Within DFT-r2SCAN, Mo₄PdInN₂ [P2/m] is found to have an energy of formation of -0.3 eV/atom.
Within r²SCAN+rVV10, NaAlSnP₂ [P3m1] is found to have an energy of formation of -0.5 eV/atom.
Within r²SCAN+rVV10, Rb₂La₅In₂Te₆ [P3̄m1] is found to have an energy of formation of -1.6 eV/atom.
MgTiPt₂ [Fm3̄m] was studied in DFT-r2SCAN, where its energy of formation equals -0.9 eV/atom.
Within DFT-HSE06, ordered AlSb₀.₁₂₅P₀.₈₇₅ [P3m1] is found to have an energy of formation of -0.6 eV/atom.
Within DFT-r2SCAN, KSrPtIrO₆ [P2₁/m] is found to have an energy of formation of -1.4 eV/atom.
LuY2AlO6 [P21/c] was studied in DFT-r2SCAN, where its energy of formation equals -3.7 eV/atom.
Within DFT-r2SCAN, Na₂CaCl₄ [Pbam] is found to have an energy of formation of -2.4 eV/atom.
Within DFT-HSE06, Cu₂RhGeSe₄ [I4̄2m] is found to have an energy of formation of -0.3 eV/atom.
Within r²SCAN+rVV10, BaLa₃Sb₂Te₂ [P4/mmm] is found to have an energy of formation of -1.7 eV/atom.
Within DFT-r2SCAN, Hf₄Ti₃In₂PbB₆N₂ [R3̄m] is found to have an energy of formation of -1.0 eV/atom.
Rb8Zn4Ge4O15(O2) [P21] was studied in DFT-r2SCAN, where its energy of formation equals -1.8 eV/atom.
Within DFT-r2SCAN, Th₄MnFe₃Si₄ [P4̄2m] is found to have an energy of formation of -0.5 eV/atom.
Within DFT-r2SCAN, MnScN2 [C2/m] is found to have an energy of formation of -1.3 eV/atom.
NiBeP [F4̄3m] was studied in DFT-r2SCAN, where its energy of formation equals -0.3 eV/atom.
HgBe3Te4 [P63mc] was studied in DFT-r2SCAN, where its energy of formation equals -0.4 eV/atom.